Calculated properties

DFT (r2SCAN) predicts that the point defect Pt_C in β-SiC (uncharged) has an on-site spring constant k_min of platinum in the most compliant direction of 21.0 eV/Å², a middle eigenvalue of the on-site force-constant matrix of Pt of 21.0 eV/Å² and a largest eigenvalue of the on-site force-constant matrix of Pt of 25.9 eV/Å².
hybrid DFT (HSE06) gives interstitial Pt in diamond cubic Si (Fd-3m) (neutral) (remark: from a small supercell, whose images affect the defect strongly; rough, as an atom is too loosely held to be harmonic) an on-site spring constant k_min of platinum in the most compliant direction of 0.8 eV/Å², a middle eigenvalue of the on-site force-constant matrix of Pt of 11.0 eV/Å² and a largest eigenvalue of the on-site force-constant matrix of Pt of 11.0 eV/Å².
DFT (r2SCAN) gives the point defect Pt_Ga in wurtzite GaN (P6₃mc) (neutral defect with 3 unpaired electrons) an on-site spring constant k_min of platinum in the most compliant direction of 9.7 eV/Å², a middle eigenvalue of the on-site force-constant matrix of Pt of 9.7 eV/Å² and a largest eigenvalue of the on-site force-constant matrix of Pt of 10.9 eV/Å².